r2SCAN with half a core hole run on amorphous In-Ga oxide (In:Ga = 3:1), hydroxyl's O at interstitial H (charge +1) (remark: such values missed their lab check; a learned potential made the glass; some sites aren't minima in HSE06; some sites include a lasting rearrangement of the glass) finished: scatter (1σ) of the shift of the centroid of the O K-edge absorption (over 33 sites) = 0.22 eV, shift of the centroid of the O K-edge absorption (relative to the same atom without the defect, mean over the 9 sites where it's bonded to 2 In and 1 Ga) = 1.35 eV, shift of the centroid of the O K-edge absorption (relative to the same atom without the defect, mean over the 17 sites where it's bonded to 3 In) = 1.53 eV, shift of the centroid of the O K-edge absorption (relative to the same atom without the defect, mean over the 3 sites where it's bonded to 1 In and 1 Ga) = 1.27 eV